Computed values

At the r2SCAN+U level, orthorhombic magnesium iron chromium oxide (Mg30FeCrO32) in Pmmm shows an electron mass (along b) of 38 m_e and an electron mass (along c) of 44 m_e.
According to r2SCAN+rVV10, monoclinic thallium tin sulfide (Tl2Sn2S3) in C2/c has an electron mass (at 2° from c) of 0.20 m_e, an electron mass (at 2° from the normal to the bc plane) of 0.31 m_e and an electron mass (along b) of 0.85 m_e.
According to r2SCAN+rVV10, monoclinic strontium gold phosphide (Sr2AuP) in P2_1/m has an electron mass (at 5° from the normal to the ab plane) of 0.15 m_e, an electron mass (along b) of 1.1 m_e and an electron mass (at 5° from a) of 1.7 m_e.
At the r²SCAN level, trigonal PbRuTeO6 in P312 shows an electron mass (in the ab plane) of 18 m_e.
According to r2SCAN+rVV10, triclinic C18H26N2O14S2 in P-1 has an electron mass (at 14° from [110]) of 4.8 m_e and an electron mass (at 19° from a) of 14 m_e.
According to r2SCAN+rVV10, tetragonal C8H6ClNO3 in P4_3 has an electron mass (in the ab plane) of 2.4 m_e and an electron mass (along c) of 5.7 m_e.
At the r²SCAN level, trigonal barium zirconium vanadium oxide (BaZrV2O8) in P-3m1 shows an electron mass (in the ab plane) of 1.0 m_e and an electron mass (along c) of 3.5 m_e.
According to r2SCAN+rVV10, K4La3PrS8 in R-3m has an electron mass (in the ab plane) of 0.72 m_e and an electron mass (along c) of 0.78 m_e.
At the r²SCAN level, monoclinic Al(SO4)F in C2/c shows an electron mass (at 22° from the normal to the bc plane) of 0.52 m_e, an electron mass (along b) of 0.53 m_e and an electron mass (at 22° from c) of 0.58 m_e.
At the r2SCAN+rVV10 level, triclinic Ra(PF6)2 in P1 shows an electron mass (at 8° from [110]) of 0.56 m_e, an electron mass (at 10° from [1−10]) of 0.58 m_e and an electron mass (normal to the ab plane) of 0.86 m_e.
According to r²SCAN, Ca2BiInO6 in R-3 has an electron mass (in the ab plane) of 0.55 m_e and an electron mass (along c) of 0.35 m_e.
According to r2SCAN+rVV10, tetragonal Ag2MgSiSe4 in I-42m has an electron mass (in the ab plane) of 0.17 m_e and an electron mass (along c) of 0.20 m_e.